Calculated properties

Formula  Space group  Case  Theory  Remark  Result
In5C3N  P63mc  -  PET-OMat-S (machine-learned potential)  -  lowest optical phonon frequency at Γ (imaginary shown as negative) 31.22 cm^-1
Eu2Co3Ga10  P4/mbm  -  PBE+U  -  formation enthalpy -0.3 eV/atom
CdHgTe2  P-4m2  -1% uniaxial strain along [100]  Stillinger-Weber (force field)  -  volume 34 Å3/atom
LiBPbO4  I-4  -  SevenNet-0 (machine-learned potential)  -  lowest optical phonon frequency at Γ (imaginary shown as negative) 147.5 cm^-1
KMoS₂  #2  +2% [100] uniaxial strain, lateral dimensions fixed  SevenNet-l3i5 (machine-learned potential)  doubtful  strain energy 2.868 meV/atom; uniaxial stress (+ tensile, − compressive) 2.250 GPa
Ge2Bi2Te5  Cm  +1.5% uniaxial strain along [100]  DFT (LDA)  -  calculated band gap 0.2 eV
AlTaO₄  #12  -3.6% biaxial strain parallel to (001), zero out-of-plane strain  PBE0@PBE  -  calculated minimum direct band gap 7.125 eV
InCu₃S₃  #148  -  MACE-MPA-0 (machine-learned potential)  -  lowest optical phonon frequency at Γ (imaginary shown as negative) 68.34 cm^-1